- single adatom of Cu on Ta(110) with one quarter of its top-layer sites taken by Ge: r²SCAN+rVV10 (remark: this method missed its lab check on metal adatoms; a lower site may have been missed; the clean slab's structure differs between functionals; the added element's arrangement is assumed; one such structure, met by chance) E_ads relative to the isolated atom, incorporated or surface-restructured configuration -4.007 eV
- individual B atom on the (0001) surface of Ti: PBEsol (remark: not checked against measurements; the program warned about an electronic state; one such structure, met by chance) E_ads relative to the isolated atom, incorporated or surface-restructured configuration -7.089 eV
- individual Co atom on the (110) surface of Al: r²SCAN+rVV10 (remark: this method missed its lab check on metal adatoms; one such structure, met by chance) E_ads relative to the isolated atom, incorporated or surface-restructured configuration -5.095 eV
- single cobalt adatom at the B-type step edge, with its triangular microfacet, on zinc (0001): r²SCAN+rVV10 (remark: this method missed its lab check on metal adatoms; one such structure, met by chance) E_ads relative to the isolated atom, incorporated or surface-restructured configuration -3.762 eV
- individual C atom on the (0001) surface of Hf: PBEsol (remark: not checked against measurements; one such structure, met by chance) E_ads relative to the isolated atom, incorporated or surface-restructured configuration -9.812 eV
- individual Co atom on the (110) surface of Ag: r²SCAN+rVV10 (remark: this method missed its lab check on metal adatoms; one such structure, met by chance) E_ads relative to the isolated atom, incorporated or surface-restructured configuration -3.350 eV